According to r²SCAN+rVV10, a Ru atom (bonded to 4 O) of intact adsorbed RuO4 on (100)-oriented Si0.5Ge0.5 in the 2×1 dimer reconstruction with one chemisorbed Cl at every dimer atom (adsorbate coverage of 0.82 per nm²) (remark: one random arrangement of the alloy; at best metastable, as a reacted form is lower; a bond of the surface opens) has a shortest Ru–O bond of 1.67 angstrom, a maximum Ru–O bond length of 1.91 angstrom and a vertical distance above the highest heavy atom of the adsorbate-free surface of 1.5 angstrom.

At the r²SCAN+rVV10 level, a Ru atom (bonded to 4 O, and to N of the surface) of intact adsorbed RuO4 on TaN(100) (cubic, clean, distorted) (adsorbate coverage of 0.65 per nm²) (remark: the thin slab distorts; the surface is metastable, as it has a lower form; partly dissociated, with a bond stretched by over 18%; may be in another magnetic state; a bond of the surface opens) shows a shortest Ru–O bond of 2.06 angstrom, a maximum Ru–O bond length of 2.07 angstrom, a distance from adsorbate Ru to the bonded surface N atom of 2.56 angstrom and a vertical distance above the highest heavy atom of the adsorbate-free surface of 1.7 angstrom.

At the r²SCAN+rVV10 level, a Ru atom (in O2Ru; bonded to 2 O, and to Cl of the surface) of reacted RuO4 (split into ClO2Ru (with Cl from the slab, on Si) and 2 × O (on Si)) on Cl-terminated Si(111) (one Cl per top-layer Si atom) (adsorbate coverage of 0.87 per nm²) (remark: other products may be lower) shows a shortest Ru–O bond of 1.61 angstrom, a maximum Ru–O bond length of 1.88 angstrom, a distance from adsorbate Ru to the bonded surface Cl atom of 2.21 angstrom and a vertical distance above the highest heavy atom of the adsorbate-free surface of 1.5 angstrom.